{"formula": "the reaction AlH(CH3)2* → Al(CH3)2* + H* on Al/Ni-terminated NiAl(110) precovered with 8.5 CO per nm²", "case": "0.94 nm² cell", "xc": "harmonic transition-state theory on rev-vdW-DF2", "remark": "this method missed its lab check on clean surfaces' barriers", "log10(k_1/s⁻¹), forward step, T = 200 °C": 10.0, "log10(k_1/s⁻¹), forward step, T = 300 °C": 10.4, "log10(k_1/s⁻¹), forward step, T = 400 °C": 10.7}